First-principles data

According to HSE06, nitrogen on the oxygen site near the interface of a-Al2O3 on a-InGaZnO4 (6.6 Å into the amorphous InGaZnO4 from interface 2, at a site bonded to 2 Ga + 1 In + 1 Zn) (remark: one site in one model; a metastable level; the glass itself may hold the carrier; includes a wider rearrangement of the stack; not converged with the cell's size; an unsure charge correction; its depth differs with its charge; this method missed its lab check; includes rebonding) has a total mass-weighted displacement, +3/+2 of 18.0 amu^½ Å.
According to r2SCAN, a Ga atom (bonded to 4 O; 3.10 Å from the defect) at interstitial H (charge +1; as a hydroxyl; nearest metals Ga at 2.5 Å, In at 2.6 Å, Ga at 2.6 Å, In at 2.7 Å and In at 2.9 Å) in In-Ga-O in the amorphous phase (In:Ga at. ratio 1:2) (remark: such values missed their lab check; a learned potential made the glass) has a C_Q(⁷¹Ga) of -21.9 MHz and a quadrupolar asymmetry parameter η_Q of 0.34.
At the HISS level, interstitial H near the interface of orthorhombic Hf0.5Zr0.5O2(100) on amorphous Al2O3 (3.6 Å into the amorphous Al2O3 from interface 1, bonded to 1 O at charge +1, bonded to 2 Al at charge -1) (remark: one site in one model; includes a wider rearrangement of the stack; the same calculation in HSE06 missed its lab check) shows an effective correlation energy U (negative for negative-U behavior), charge state 0 of -3.24 eV.
At the HSE06 + one-dimensional multiphonon theory level, a pair made of a substitutional Zr impurity at the Ga site and a missing O atom in β-Ga2O3 (C2/m) (on the Ga site with 6 O neighbours at a mean 2.00 Å and the O site with 4 Ga neighbours at a mean 2.01 Å, net spin 1 μB at charge +2 and 0 μB at charge +1, in a metastable form at charge +2 and +1) (remark: one charge is never the lowest (negative U); the pair isn't bound at some charges; the host also self-traps holes; the repulsion is overstated; such values missed their lab check badly, and real capture can be far faster) shows a hole capture cross section by direct multiphonon emission at room temperature for the defect in charge state +1 of 4.9e-24 cm², a hole capture cross section by direct multiphonon emission at 450 K for the defect in charge state +1 of 9.4e-23 cm², a hole capture coefficient C_p at room temperature by direct multiphonon capture, initial charge state +1 of 2.9e-17 cm³/s and an E_a of the hole-capture cross-section σ_p(T) around 300 K (initial charge state q = +1) of 0.19 eV.
According to LAK on r2SCAN geometries, an O atom (bonded to 1 Ga and 3 Zn; 2.47 Å from the defect) at interstitial H (charge -1; as H on metal; nearest metals Zn at 1.7 Å, Ga at 1.9 Å, Zn at 2.4 Å, Ga at 2.5 Å and In at 3.4 Å) in amorphous In-Ga-Zn oxide (In:Ga:Zn = 1:2:1) (remark: such values missed their lab check; a learned potential made the glass; usually not the lowest form at this charge; the sign means little, as η is near 1) has a ¹⁷O quadrupolar coupling constant C_Q of -1.67 MHz.
According to PBEsol, (Zr_Mg)_1(V_Mg)_1 in rock-salt MgO, 16-f.u. cell (lowest arrangement found, stress-free, space group I4/mmm, pseudocubic axes a ≤ b ≤ c) (remark: the same calculation in r2SCAN+rVV10 missed its lab check) has a soft-mode frequency (E ∥ a) of 254 cm⁻¹, a frequency of the b-polarised soft phonon of 254 cm⁻¹, a soft-mode frequency along the c axis of 275 cm⁻¹, a Δε_soft/ε_ion along a of 0.13, a b-axis soft-mode contribution normalized to the b-axis ionic dielectric constant of 0.13 and a relative weight of the soft mode in the phonon part of the permittivity (E ∥ c) of 0.41.
At the r2SCAN level, an In atom (bonded to 6 O; 3.07 Å from the defect) at interstitial H (charge -1; as H on metal; nearest metals In at 1.9 Å, In at 2.0 Å, Zn at 2.9 Å, In at 3.1 Å and In at 3.1 Å) in In-Zn-O in the amorphous phase (In:Zn at. ratio 2:1) (remark: such values missed their lab check, which had only other elements; a learned potential made the glass; usually not the lowest form at this charge) shows a ¹¹⁵In nuclear quadrupole coupling constant (C_Q) of -192 MHz and a quadrupolar asymmetry parameter η_Q of 0.18.
At the r2SCAN molecular dynamics level, one impact of a neutral 25 eV Ar atom on pristine (-111) facet of m-HfO2 (incident at 30° from the normal, on a line that passes 0.55 Å from Hf 1.2 Å below the top and 1.68 Å from O 0.6 Å below the top, slab at 0 K, depths below the host's highest atom, negative above it) (remark: one trajectory, not a mean) shows an instantaneous projectile kinetic energy (t = 37 fs) of 8.34 eV, an instantaneous projectile kinetic energy (t = 45.6 fs) of 11.70 eV, an instantaneous projectile kinetic energy (t = 54.2 fs) of 12.02 eV, an instantaneous projectile kinetic energy (t = 62.7 fs) of 12.15 eV, an instantaneous projectile kinetic energy (t = 71.1 fs) of 12.19 eV and an instantaneous projectile kinetic energy (t = 79.6 fs) of 12.20 eV.